First-principles data

| Compound | Space group | System | Theory | Remark | Result | experiment |
|---|---|---|---|---|---|---|
| lanthanum zirconium oxide | Fd-3m, No. 227 | - | GGA-PBEsol | doubtful | hole mass (harmonic mean over directions) 0.797 m_e | - |
| As2S3 | - | sheet | GGA-PBEsol | - | hole mass (harmonic mean over directions) 0.619 m_e | - |
| Pb5Se4Te | R-3m, No. 166 | - | r²SCAN | doubtful | hole mass (harmonic mean over directions) 0.121 m_e | - |
| MoW2S6 | Cm | sheet, 1 layer | GGA-PBE | - | hole mass (harmonic mean over directions) 3.499 m_e | - |
| Sn3PbI8 | P-3m1, No. 164 | - | DFT-LDA | - | hole mass (harmonic mean over directions) 0.561 m_e | - |
| ScInGe2O7 | C2 | - | DFT-LDA | - | hole mass (harmonic mean over directions) 1.512 m_e | - |
| CsRbK2Se6 | Cm, No. 8 | - | r²SCAN | - | hole mass (harmonic mean over directions) 1.517 m_e | - |
| MgSn3O4 | I4mm, No. 107 | - | r²SCAN+D3(BJ) | - | hole mass (harmonic mean over directions) 1.461 m_e | - |
| GeSeS | Cc, No. 9 | - | optB88-vdW | doubtful | hole mass (harmonic mean over directions) 2.545 m_e | - |
| YScAl4N6 | Cm, No. 8 | - | GGA-PBE | - | hole mass (harmonic mean over directions) 1.454 m_e | - |
| gallium monotelluride | R3m, No. 160 | - | rSCAN | - | hole mass (harmonic mean over directions) 0.235 m_e | GaTe (monoclinic, C2/m): hole mass = 1.34 m_e |
| CdMg2Zn2O5 | Cm, No. 8 | - | PBE+D4 | doubtful | hole mass (harmonic mean over directions) 0.713 m_e | - |
| CdInGaSe4 | I-4, No. 82 | - | DFT-LDA | - | hole mass (harmonic mean over directions) 0.210 m_e | - |
| Ga3Al3AsP5 | Cm, No. 8 | - | PBE+D3(BJ) | - | hole mass (harmonic mean over directions) 0.270 m_e | - |
| Sn2Ge2Te3S3 | P21, No. 4 | - | GLLB-SC | - | hole mass (harmonic mean over directions) 0.651 m_e | - |
| 3R-molybdenum(IV) sulfide | - | atomically thin sheet, N = 4 layers | DFT-LDA | - | hole mass (harmonic mean over directions) 0.670 m_e | - |
| CaMgSiCO6 | R3, No. 146 | - | GGA-PBEsol | doubtful | hole mass (harmonic mean over directions) 6.938 m_e | - |
| Bi2S2BrCl | Pmn21, No. 31 | - | PBE+D3(BJ) | - | hole mass (harmonic mean over directions) 0.765 m_e; energy of mixing from BiSBr and BiSCl in the Pnma structure 1.777 meV/atom | - |
| BaCaH4Ge2O8 | I-4, No. 82 | - | WC | doubtful | hole mass (harmonic mean over directions) 3.352 m_e | - |
| 1T-hafnium(IV) sulfide | - | - | DFT-LDA | - | hole mass (harmonic mean over directions) 0.596 m_e | - |
| Cd10Hg2SeSTe10 | P1, No. 1 | - | GGA-PBEsol | doubtful: the gap is so narrow that the bands may be inverted | hole mass (harmonic mean over directions) 0.085 m_e | - |
| alpha-molybdenum(IV) telluride | - | atomically thin sheet, N = 2 layers | r²SCAN+rVV10 | doubtful: two programs disagree under rev-vdW-DF2 | hole mass (harmonic mean over directions) 0.622 m_e | - |
| Si3Ge3N8 | R-3m, No. 166 | - | GGA-PBEsol | - | hole mass (harmonic mean over directions) 0.833 m_e; energy of mixing from Si3N4 and Ge3N4 in the Fd-3m structure -27.80 meV/atom | - |
| MoSeTe | P-3m1, No. 164 | - | GLLB-SC | - | hole mass (harmonic mean over directions) 1.109 m_e | - |